DFT results

In vacancy near the interface of Al2O3 on In-terminated InP(001), 0.2 Å into the InP from interface 1, the upper cation-terminated (001) face of InP against Al2O3, at a site bonded to 3 O + 2 P; HSE06 (remark: one site in one model; one charge is only metastable; includes a wider rearrangement of the stack; not converged with the cell's size; a charge may be bound only by the small cell; this method missed its lab check; includes rebonding); optical (vertical) defect level for charge -2 → -1, referenced to the valence band edge of InP: 0.29 eV; configuration coordinate displacement ΔQ for the -1/-2 transition: 20.2 amu^½ Å